Cs2SnP2 (Ibam) by DD-r2SCANH with spin-orbit coupling => computed E_gap 2.62 eV
MgAlNOF₆ (Ima2, No. 46) by r2SCAN+rVV10 => computed E_gap 2.69 eV
molybdenum diselenide (P31m, No. 157) by r2SCAN+rVV10 => computed E_gap 0.21 eV; vs experiment: MoSe2 (P63/mmc): band gap 1.1 eV (indirect)
BaW6Br3Cl11 (R3) by r2SCAN => computed E_gap 3.56 eV
Mg2OS (Pmmn) by DD-r2SCANH => computed E_gap 5.42 eV
PbTiWO6 (P21/c) by HSE06 => computed E_gap 3.53 eV
NaAlTe2 (P-1) by HSE06 => computed E_gap 2.68 eV
WRe₃Ru₂B₉ (P6₃mc, No. 186) by HSE06 => computed E_gap 0.00 eV
LiGaN (P-3m1) by HSE06 => computed E_gap 2.24 eV
HfSeS (P3m1, No. 156) by HSE06 with spin-orbit coupling => computed E_gap 1.32 eV
TeSeO₄ (P4₂/m, No. 84) by HSE06+D3 => computed E_gap 4.84 eV
K₃TlZn₂Si₂Te₈ (P222, No. 16) by HSE06 => computed E_gap 1.87 eV
GaAl₃As₄ (P6₃mc, No. 186) by HSE06 => computed E_gap 1.84 eV; vs experiment: Ga0.25Al0.75As (alloy, F-43m): band gap 2.0 eV (300 K, indirect, Schottky barrier photoresponse)
Cd₂GeTe₂Se (R3m, No. 160) by r2SCAN+rVV10 => computed E_gap 1.06 eV
CuCdPtTiO₆ (P222₁, No. 17) by HSE06 => computed E_gap 2.49 eV
Li₂In₃Sn₃ (I4̄m2, No. 119) by r2SCAN => computed E_gap 0.00 eV
GaAl(BO₃)₂ (P2/c, No. 13) by HSE06 => computed E_gap 7.05 eV
HgZn2Se3 (Cc) by HSE06 => computed E_gap 1.39 eV
Hf3BeB5 (P-62m) by r2SCAN => computed E_gap 0.00 eV
Co₇As (Fm3̄m, No. 225) by r2SCAN => computed E_gap 0.00 eV
Al₂SiSe (I4̄2d, No. 122) by DD-r2SCANH with spin-orbit coupling => computed E_gap 1.93 eV
PdSi₃P₄ (I4̄2m, No. 121) by HSE06 => computed E_gap 0.91 eV
DyInI₃Br (P2₁/c, No. 14) by HSE06 (remark: 4f levels left out) => computed E_gap 3.22 eV
Ta₂VRe₂ (Cmcm, No. 63) by r2SCAN => computed E_gap 0.00 eV